Computed values

Mn7(PO4)6 (#2) / r2SCAN+U / Bader volume averaged over Mn sites 9.4 Å3 / Bader volume averaged over P sites 2.8 Å3 / Bader volume averaged over O sites 14.3 Å3
C12H16O3 (P21) / r2SCAN+rVV10 / Bader volume averaged over C sites 9.3 Å3 / Bader volume averaged over H sites 5.8 Å3 / Bader volume averaged over O sites 15.8 Å3
Tl3Ce2BiS6 (C2/m) / r2SCAN+rVV10 / Bader volume averaged over Tl sites 30.5 Å3 / Bader volume averaged over Ce sites 20.5 Å3 / Bader volume averaged over Bi sites 22.2 Å3 / Bader volume averaged over S sites 29.6 Å3
Hf3In3Al2 (#189) / r2SCAN / Bader volume averaged over Hf sites 17.7 Å3 / Bader volume averaged over In sites 24.3 Å3 / Bader volume averaged over Al sites 18.8 Å3